1. Mg2NiSn (space group P63/mmc), 119Sn Mössbauer spectrum: r2SCAN meta-GGA Sn Mössbauer isomer shift with respect to CaSnO₃ or SnO₂ 1.75 mm/s, quadrupole splitting ΔEQ of Sn -2.05 mm/s, electric field gradient (EFG) Vzz at tin nuclei 24.7 ×10²¹ V/m², EFG asymmetry parameter η at the Sn site 0.00
2. In₄SnS₈ (space group R3m), Mössbauer hyperfine parameters of 119Sn: r2SCAN meta-GGA Sn Mössbauer isomer shift with respect to CaSnO₃ or SnO₂ 1.16 mm/s, quadrupole splitting ΔEQ of Sn -0.33 mm/s, electric field gradient (EFG) Vzz at tin nuclei 4.03 ×10²¹ V/m², EFG asymmetry parameter η at the Sn site 0.00